DFT results

Cd2AsBr (I-42d), (110) surface by r2SCAN+rVV10 (remark: perhaps lowered by a distortion) → surface energy γ 0.4 J m⁻²
tetragonal OsAl2(101)/hexagonal MoTe2(0001) junction by r2SCAN+rVV10 with HSE06 band edges → Ev(OsAl2) - Ev(MoTe2) 0.569 eV, Ec(OsAl2) - Ec(MoTe2) 0.394 eV
GaAs0.875Sb0.125/AlAs0.875Sb0.125 on GaAs0.875Sb0.125(001) by HSE06+SOC → Ec(AlAs0.875Sb0.125) - Ec(GaAs0.875Sb0.125) 0.225 eV, Ev(GaAs0.875Sb0.125) - Ev(AlAs0.875Sb0.125) 0.496 eV, calculated band gap of GaAs0.875Sb0.125 0.993 eV, calculated band gap of AlAs0.875Sb0.125 1.71 eV
tetragonal Ti3Ge(101) on top of cubic Al(111) by r2SCAN+rVV10 → work of separation W_sep 3.06 J m⁻², minimum interfacial distance 2.54 angstrom, Φ(Ti3Ge) − Φ(Al) -0.0808 eV
cubic Al(100)/tetragonal Ba2OTe(001) interface by r2SCAN+rVV10 with HSE06 band edges (remark: this method failed a lab check: a barrier's change between two metals on one substrate) → Ec − EF at the interface 0.981 eV, EF − Ev at the interface 1.43 eV
MgCl2 on PtSe2 by r2SCAN+rVV10 with HSE06 band edges → Ec(MgCl2) - Ec(PtSe2) 2.29 eV
Fd-3m MgAl2O4(111) on P42/mnm SnO2(101), fit 2 by r2SCAN+rVV10 → work of separation W_sep 1.88 J m⁻², minimum interfacial distance 1.77 angstrom, interface dipole (ID) -2.08 eV
I41/amd Sn(100) on Ibam Ba2ZnAs2(010) by r2SCAN+rVV10 → minimum interfacial distance 2.79 angstrom, interface dipole (ID) 2.03 eV